DFT results

compound; case; theory; remark; result
a-InGaZnO4 at a low density of 5.53 g/cm³; "O atom (bonded to 3 Ga; to 1 In and 3 Ga without the defect; 2.54 Å from the defect) at an O vacancy (charge +2; the missing O was bonded to 2 Ga and 1 Zn; nearest metals Ga at 1.8 Å, Zn at 2.0 Å, Ga at 2.1 Å, Ga at 3.3 Å and Ga at 3.7 Å)"; r2SCAN; "such values missed their lab check; a learned potential made the glass; the sign means little, as η is near 1"; "¹⁷O quadrupolar coupling constant C_Q -4.98 MHz; quadrupolar asymmetry parameter ηQ 0.97"
amorphous In-Zn mixed oxide with a molar In-to-Zn ratio of 1:2; "O atom (bonded to 2 In and 1 Zn; 3.63 Å from the defect) at an O vacancy (charge 0; the missing O was bonded to 2 In and 2 Zn; nearest metals Zn at 1.7 Å, In at 1.8 Å, In at 2.1 Å, Zn at 2.9 Å and Zn at 3.5 Å)"; r2SCAN; "not checked against measurements; a learned potential made the glass; it may ionize in a larger cell; with the core hole its sign may differ"; "O 1s BE shift (initial state only) vs. mean O BE of the defect-free film -0.47 eV; O 1s binding energy shift in the initial-state approximation, relative to the same atom without the defect -0.12 eV"
TiHBr3* → TiBr3* + H* step on the Al-terminated γ-TiAl(110) slab; -; harmonic transition-state theory on r²SCAN+rVV10//rev-vdW-DF2; "the same calculation in rev-vdW-DF2 missed its lab check on barriers; the energy of spin polarization is rev-vdW-DF2's; the slab's lower magnetic state isn't used"; "log10 of the forward rate constant in s⁻¹ at 200 °C 7.9; log10 of the forward rate constant in s⁻¹ at 300 °C 8.8; log10 of the forward rate constant in s⁻¹ at 400 °C 9.4; log₁₀(k_−1/s⁻¹), reverse step, per site with θ = 1 for each reacting adsorbate, T = 300 °C 7.9"
tin-doped P6₃mc GaN with 2.08% substitution on the gallium sublattice (9.2×10²⁰ dopant atoms/cm³); periodic dopants in the neutral charge state, lattice vectors of the r2SCAN-relaxed undoped host, spin-orbit effects omitted; HSE06 on r²SCAN geometries; this method missed its lab check; "c-axis optical effective mass of the undoped host at the same electron density in the rigid-band approximation 0.376 m₀; conductivity effective mass perpendicular to c (pristine host, rigid-band model, same electron density) 0.423 m₀"
CCHCHCHCO(a) → CHCHCHC(a) + CO(a) on the nickel (111) surface; -; optB88-vdW//rev-vdW-DF2; the same calculation in rev-vdW-DF2 missed its lab check; activation energy from the adsorbed reactant 0.49 eV
monoclinic (P21/c) ZrO2 with Sc on 9.38% of the cation sites and V on 9.38% of the cation sites; stress-free, one quasi-random Zr26Sc3V3O64 cell; r²SCAN+rVV10; -; "volumetric mass density 5.510 g/cm³; effective polar optical phonon frequency 330 cm-1"
gas-phase dissociative ionization e⁻ + IrCp(C2Me2) → IrCp⁺ + MeC≡CMe + 2 e⁻; C2Me2: 2-butyne; r²SCAN-D4//ωB97X-D3(BJ); not checked against measurements; 0 K thermochemical limit for the reaction 11.07 eV
interstitial B at the coincidence interface of B20 CoSi(001) with O-terminated α-quartz SiO2(0001); 1.54 nm² of interface per solute atom, surface cell ratio 8:7, relative rotation 0°, residual SiO2 strain 2.9% / 1.8%; PBEsol; "the same calculation in r2SCAN missed its lab check; an idealized interface, with no sites tried inside the SiO2; the partner has distorted; the host has moments that may be an artifact; the interface was relaxed in a higher electronic state; the conductor would break within itself first; the fracture surfaces are metastable; the bare oxygen-rich face may have a lower form"; Rice-Wang embrittlement energy per solute atom, signed negative for embrittlers and positive for cohesion enhancers, solute ending up on the CoSi fracture surface 0.72 eV